Computed values

According to DD-PBE0 on HSE06 geometries, the fluorine-magnesium pair (F_N–Mg_Ga) in GaN (charge 0, spin 1/2, about C1 symmetry, nucleus: Ga with 3 N at 1.95 to 1.96 Å, with the most spin) (remark: this charge is never the stable one; the isotropic part lacks core polarization) has a Fermi contact term for ⁶⁹Ga of 2005 MHz and an axial hyperfine coupling constant b of ⁶⁹Ga (with A∥ = a + 2b) of 89.5 MHz. According to HSE06 hybrid DFT, a gold substitutional on gallium in GaAs (charge 0, spin 1, about C3v symmetry, nucleus: Ga with 4 As at 2.43 to 2.45 Å, 4.12 Å from the atom with the most spin, mean of 3 alike) (remark: the ground state is unsure; sensitive to the k-mesh; rough, as it's sensitive to the k-mesh; the isotropic part lacks core polarization) has a Fermi contact term for ⁶⁹Ga of -18.4 MHz and an axial hyperfine coupling constant b of ⁶⁹Ga (with A∥ = a + 2b) of -0.33 MHz. At the r2SCAN on HSE06 geometries level, a technetium substitutional on gallium in β-Ga2O3 (space group C2/m, No. 12) (charge +1, spin 3/2, on the Ga site with 6 O at a mean 2.00 Å, about Cs symmetry, nucleus: Ga with 6 O at 1.91 to 2.13 Å, 3.14 Å from the atom with the most spin, mean of 2 alike) (remark: the isotropic part lacks core polarization; in a test radical the isotropic part was over 25% off the all-electron value) shows a Fermi contact term for ⁶⁹Ga of 29.7 MHz and an axial hyperfine coupling constant b of ⁶⁹Ga (with A∥ = a + 2b) of 1.06 MHz. According to HSE06 hybrid DFT, Cd on Ga's site next to Cd on Ga's site in zinc-blende GaP (space group F-43m) (charge -1, spin 1/2, about C2v symmetry, nucleus: Ga with 4 P at 2.33 to 2.37 Å, 4.48 Å from the atom with the most spin, mean of 4 alike) (remark: the isotropic part lacks core polarization) has a Fermi contact term for ⁶⁹Ga of -20.7 MHz and an axial hyperfine coupling constant b of ⁶⁹Ga (with A∥ = a + 2b) of -0.54 MHz. At the HSE06 hybrid DFT level, Ga on Zn's site next to Li on Zn's site in InGaZnO4 (space group P2/m) (Ga and Zn ordered in rows, charge +1, spin 1/2, about C1 symmetry, nucleus: Ga with 5 O at 1.87 to 2.15 Å, part of the defect, 4.14 Å from the atom with the most spin) (remark: the isotropic part lacks core polarization) shows a Fermi contact term for ⁶⁹Ga of -2.59 MHz and an axial hyperfine coupling constant b of ⁶⁹Ga (with A∥ = a + 2b) of 0.23 MHz. At the r2SCAN on HSE06 geometries level, the gallium-hafnium pair (Ga_Zr–Hf_Zr) in monoclinic ZrO2 (charge 0, spin 1/2, about C1 symmetry, nucleus: Ga with 6 O at 1.91 to 2.17 Å, part of the defect, 2.17 Å from the atom with the most spin) (remark: a lower, rearranged state exists; the isotropic part lacks core polarization; in a test radical the isotropic part was over 25% off the all-electron value) shows a Fermi contact term for ⁶⁹Ga of -42.3 MHz and an axial hyperfine coupling constant b of ⁶⁹Ga (with A∥ = a + 2b) of -0.95 MHz.